O-vacancy defect near the interface of an amorphous Al₂O₃ film on amorphous InGaZn₄O₇, 0.2 Å from interface 2 in a-InGaZn₄O₇, coordinated by 1 Al, 1 In and 1 Zn; TASK (remark: one site in one model; shallow levels aren't counted; a lower structure may be missing); energetically favored charge state with the Fermi level at the top of the valence band of amorphous InGaZn₄O₇ 2 e; stable charge state at the CBM of amorphous InGaZn₄O₇ 0.00 e